Computed values

1. W3Cr5 [Cmm2]: PET-OMat-S (machine-learned potential) (remark: without LO-TO splitting) highest-frequency Γ mode without LO–TO splitting 302 cm⁻¹